We ran CHGNet 0.3.0 (machine-learned potential) on BaSrNb2O6 in Fm-3m (+1.5% biaxial strain in the (001) plane, other dimensions held) and found that its energy relative to the unstrained cell is 6.663 meV/atom and its mean in-plane stress, positive in tension is 4.931 GPa.
We ran MACE-MPA-0 (machine-learned potential) on PdNiGeSi in Pmn21 (-3% biaxial strain in the (001) plane, other dimensions held) and found that its energy relative to the unstrained cell is 27.88 meV/atom and its mean in-plane stress, positive in tension is -11.48 GPa.
When delafossite AgInO2 in R-3m (-1.2% biaxial strain in the (10-10) plane) is calculated with PET-OMAD-S (machine-learned potential), the energy relative to the unstrained cell is 3.345 meV/atom and the mean in-plane stress, positive in tension is -3.093 GPa.
When TaNbC in No. 156 (+2% uniaxial deformation along [1-100], cell otherwise fixed) is calculated with PET-OMAD-S (machine-learned potential), the energy relative to the unstrained cell is 6.302 meV/atom and the uniaxial stress, positive in tension is 7.167 GPa.
When W4SSe7 in No. 156 (+2% biaxial strain parallel to (0001), zero out-of-plane strain) is calculated with GFN1-xTB (tight binding), the energy relative to the unstrained cell is 9.474 meV/atom and the mean in-plane stress, positive in tension is 3.908 GPa.
We ran PBE+SOC on Mg7La in No. 123 (+1% (001) biaxial strain) (remark: doubtful: it includes the strain energy of another functional's geometry) and found that its energy relative to the unstrained cell is -0.322 meV/atom.
When Ruddlesden-Popper Sr2TiO4 in I4/mmm (+2% uniaxial strain along [100]) is calculated with PET-OMat-S (machine-learned potential), the energy relative to the unstrained cell is 3.207 meV/atom and the uniaxial stress, positive in tension is 3.621 GPa.
We ran Tersoff (force field) on GeSi9 in No. 160 (under uniaxial strain of -0.8% in the [0001] direction) and found that its energy relative to the unstrained cell is 0.652 meV/atom and its uniaxial stress, positive in tension is -1.312 GPa.
When KCu2TaSe4 in No. 40 (+2% biaxial strain parallel to (010), zero out-of-plane strain) is calculated with r2SCAN meta-GGA, the energy relative to the unstrained cell is 3.488 meV/atom and the mean in-plane stress, positive in tension is 1.139 GPa.
When Zn6SeTe5 in No. 156 (+2% uniaxial deformation along [1-100], cell otherwise fixed) is calculated with PET-OMAD-S+D3(BJ) (machine-learned potential), the energy relative to the unstrained cell is 2.864 meV/atom and the uniaxial stress, positive in tension is 1.714 GPa.
When Hf2Si3C5 in P3m1 (+3% biaxial strain in the (11-20) plane, other dimensions held) is calculated with PET-OMAD-S+D3(BJ) (machine-learned potential), the energy relative to the unstrained cell is 29.72 meV/atom and the mean in-plane stress, positive in tension is 12.18 GPa.
We ran MEAM (force field) on Ti4C3 in R3m (+2% uniaxial strain along [0001]) (remark: doubtful: it relaxed to a cell whose proportions differ from the given one's by over 8%) and found that its energy relative to the unstrained cell is 4.195 meV/atom and its uniaxial stress, positive in tension is 5.551 GPa.